Calculated properties

N on O's site near the interface of Al2O3 on Al0.25Ga0.75N(0001), 1.0 Å into the amorphous Al2O3 from interface 1, the Ga face, (0001), of Al0.25Ga0.75N against Al2O3, at a site bonded to 2 Al + 1 Ga by hybrid DFT (HSE06) (remark: one site in one model; includes a wider rearrangement of the stack; not converged with the cell's size; this method missed its lab check) -> +2/0 trap level above the Al0.25Ga0.75N valence band edge 1.20 eV, EC − Et (+2/0, Al0.25Ga0.75N) 2.51 eV, Et − Ev (+2/0), a-Al2O3 1.51 eV, E_CBM(a-Al2O3) − ε(+2/0) 3.93 eV
Ga-site vacancy close to the interface of SiO2 on the polar Al0.25Ga0.75N faces, depth 3.9 Å in Al0.25Ga0.75N, interface 2 = N-polar (000-1) Al0.25Ga0.75N meeting SiO2, 4 N nearest neighbours by HISS (remark: one site in one model; the defect moves or rebonds away from this site; includes a wider rearrangement of the stack; not converged with the cell's size; the same calculation in HSE06 missed its lab check) -> +4/+3 trap level above the Al0.25Ga0.75N valence band edge 0.52 eV
a Ga vacancy near the interface of Si3N4 on the polar faces of Al0.25Ga0.75N, 3.9 Å into the Al0.25Ga0.75N from interface 2, the N face, (000-1), of Al0.25Ga0.75N against Si3N4, at a site bonded to 4 N by DFT (r2SCAN) (remark: one site in one model; the defect moves or rebonds away from this site; not converged with the cell's size; the same calculation in HSE06 missed its lab check) -> -2/-3 trap level above the Al0.25Ga0.75N valence band edge 2.11 eV